Computed values

Pca2₁ Hf₀.₂₅Zr₀.₇₅O₂ with 6.25% Ca on cation sites, compensated by vacancies on 3.12% of O sites, stress-free, one quasi-random Zr23Hf7Ca2O62 cell, uniform polarization reversal through the tetragonal structure by r2SCAN+rVV10 (remark: not checked against measurements; the tetragonal structure is distorted; the reversed state isn't stable) → activation energy to reach the tetragonal phase 26.3 meV per formula unit